DFT results

Compound	Symmetry	Method	Result	expt.
Co2SnSe3S	Cm	r2SCAN	D_calc 5.00 g cm⁻³; signed distance to the hull of all other phases (positive above) 43 meV atom⁻¹; atomisation energy per atom 3.70 eV atom⁻¹	-
LiCrVO3	C2	PBE+U	D_calc 4.60 g cm⁻³	-
CoBr2	P-3m1	r²SCAN+U+rVV10	D_calc 4.90 g cm⁻³; signed distance to the hull of all other phases (positive above) -375 meV atom⁻¹	density 4.91 g/cm³ (hexagonal, 298 K)
monoclinic NaTcO5P	C2/c, monoclinic	r2SCAN	D_calc 4.17 g cm⁻³; signed distance to the hull of all other phases (positive above) -17 meV atom⁻¹; atomisation energy per atom 5.26 eV atom⁻¹	-
orthorhombic CdCsSbTe2S	Cmc21, orthorhombic	r2SCAN	D_calc 5.09 g cm⁻³; signed distance to the hull of all other phases (positive above) 19 meV atom⁻¹; atomisation energy per atom 2.65 eV atom⁻¹	-
D019 GaMn3	-	r2SCAN	D_calc 6.70 g cm⁻³; atomisation energy per atom 3.28 eV atom⁻¹; D(EF) 0.59 per eV per atom	GaMn3 (tetragonal, I4/mmm): density 7184 kg/m³, or 7.184 g/cm³ (300 K, from X-ray cell)
monoclinic CrSiO4H	Pm, monoclinic	r2SCAN	D_calc 4.42 g cm⁻³; signed distance to the hull of all other phases (positive above) 128 meV atom⁻¹; atomisation energy per atom 5.39 eV atom⁻¹	-
orthorhombic FeCu4S5	Imm2, orthorhombic	PBE	D_calc 4.39 g cm⁻³; signed distance to the hull of all other phases (positive above) 27 meV atom⁻¹; atomisation energy per atom 3.69 eV atom⁻¹; D(EF) 0.77 per eV per atom	-
cubic Al4LuLa	F-43m, cubic	r2SCAN	D_calc 5.60 g cm⁻³; signed distance to the hull of all other phases (positive above) 54 meV atom⁻¹; atomisation energy per atom 4.26 eV atom⁻¹; D(EF) 0.85 per eV per atom	-
half-Heusler PbPdZr	-	r2SCAN	D_calc 10.07 g cm⁻³; signed distance to the hull of all other phases (positive above) -106 meV atom⁻¹; atomisation energy per atom 4.84 eV atom⁻¹	-
CsSrGaF6	F-43m	PBE	D_calc 3.96 g cm⁻³; signed distance to the hull of all other phases (positive above) 35 meV atom⁻¹; atomisation energy per atom 4.42 eV atom⁻¹	-
monoclinic Hf2SrBaTe6	P21/m, monoclinic	r²SCAN+rVV10	D_calc 6.90 g cm⁻³; atomisation energy per atom 4.65 eV atom⁻¹	-